According to DFT (PBE), Pd (ISPIN = 1) has a rigidity modulus of 42 GPa and a Young's modulus E of 116 GPa. As measured, Pd (Fm-3m) has a shear modulus of 44.1 GPa (polycrystal, 293 K). As measured, Pd (fcc, Fm-3m) has a Young's modulus of 123 GPa. At the DFT (r2SCAN) level, In9Ir2Ba [P6/mmm] shows a rigidity modulus of 34 GPa and a Young's modulus E of 88 GPa.